Crystal & Symmetry & Case & Theory & Remark & Result \\
\hline
C10H10Cl4N2Zn & P21/c & - & r²SCAN+D3(BJ) & doubtful & hole effective mass (harmonic mean over directions) 4.285 m0 \\
C$_{4}$H$_{4}$FN$_{3}$O & #14 & external pressure of 6 GPa & LDA & - & hole effective mass (harmonic mean over directions) 3.784 m0 \\
C8H8OS2 & P-1 & +1.5% biaxial strain in the (001) plane & rVV10 & doubtful & hole effective mass (harmonic mean over directions) 4.687 m0 \\
Ba2 Bi1 O9 Sc1 Zr2 & #65 & - & LDA & doubtful & hole effective mass (harmonic mean over directions) 1.589 m0 \\
LiNaAl2Se4 & I-42m & on the lattice of LiAgAl2Se4 & LDA & doubtful & hole effective mass (harmonic mean over directions) 1.240 m0 \\
CH2As4 & P1 & - & rev-vdW-DF2 & - & hole effective mass (harmonic mean over directions) 0.664 m0; G$_{H}$ 8.31 GPa; Young's modulus (Voigt–Reuss–Hill average) 20.82 GPa; ν$_{H}$ 0.252 \\
Ga2 S2 Se3 & #8 & - & r²SCAN+D3(BJ) & doubtful & hole effective mass (harmonic mean over directions) 0.752 m0 \\
Al5 As4 In1 P2 & #156 & +1% strain applied along the [1-100] axis & r2SCAN & - & hole effective mass (harmonic mean over directions) 0.319 m0; strain energy 0.821 meV atom⁻¹; uniaxial tensile stress (negative in compression) 1.157 GPa \\
monoclinic benzene (C6H6) & P21/c & +1.5% biaxial strain in the (001) plane & PBEsol+D3(BJ) & doubtful & hole effective mass (harmonic mean over directions) 2.817 m0 \\
F6 K2 La1 Na1 & #87 & -0.75% biaxial strain parallel to (001) & r2SCAN & doubtful & hole effective mass (harmonic mean over directions) 3.623 m0 \\
O3 Sn1 Sr1 & #74 & +2.4% strain applied along the [010] axis & PBEsol+D3(BJ) & doubtful & hole effective mass (harmonic mean over directions) 1.764 m0 \\
RbCl & R3m & - & PBEsol & - & hole effective mass (harmonic mean over directions) 1.675 m0 \\